First-principles data

| formula | space group | system | theory | remark | result |
|---|---|---|---|---|---|
| GaInO4Zn | R3m, no. 160 | cadmium replacing gallium, on 1 of 4 sublattice sites | PBEsol | - | cell spin magnetic moment 0.956 μ_B; largest atomic spin magnetic moment 0.205 μ_B |
| TaNbN2 | P-3m1 | - | SevenNet-l3i5 (machine-learned potential) | - | elastic modulus C44 162.6 GPa; Poisson's ratio from the Hill-averaged bulk and shear moduli 0.273; vL (polycrystal) 6.963 km/s; aggregate shear-wave velocity VS 3.891 km/s; θD^el 579.6 K |
| ordered In0.5Ga0.5As0.5Sb0.5 | P3m1, no. 156 | neutral vacant gallium site (next to 4 As), 32-atom simulation cell, with respect to the elemental phases | SCAN | doubtful: it includes the strain energy of another functional's geometry | ΔEf 2.8 eV |
| AsBeLi | P4/nmm, no. 129 | (100) face, 7.5-Å-thick slab | LDA | doubtful: it includes the strain energy of another functional's geometry | surface energy γ 0.8 J/m^2 |
| ordered Al1.5Ga0.5O3 | R3, no. 146 | tin replacing aluminum (site 2 of 3), 16.7% Sn substitution | LAK | doubtful | cell spin magnetic moment 0.047 μ_B; largest atomic spin magnetic moment 0.018 μ_B |
| CGeSi6 | P3m1, no. 156 | (11-20) face, 3.7-Å-thick slab | PBE | - | nearest-neighbor distance averaged over all atoms 2.129 Å; film thickness (nucleus to nucleus) 2.521 Å; separation of the closest pair of atoms 1.823 Å |
| ordered Hf0.5Ti0.5N | P4/mmm, no. 123 | vanadium replacing hafnium, on 1 of 8 sublattice sites | r²SCAN | - | lattice parameter a 3.097 Å; lattice parameter c 4.366 Å; avg. dopant–NN distance (6 neighbors) 2.173 Å; relative variation of the volume per atom -1.592 % |
| BiGaNi2 | Pmc21, no. 26 | (010) face, 18.0-Å-thick slab | PBEsol | - | nearest-neighbor distance averaged over all atoms 2.432 Å; film thickness (nucleus to nucleus) 16.65 Å; separation of the closest pair of atoms 2.359 Å |